First-principles data

At the r2SCAN+rVV10 level, a lone Ir adatom on 1.5% biaxially compressed Cu(100) (remark: not checked against measurements) shows an activation energy for adatom hopping along the easiest direction of 1.069 eV and an exchange diffusion barrier with a surface atom of 0.883 eV.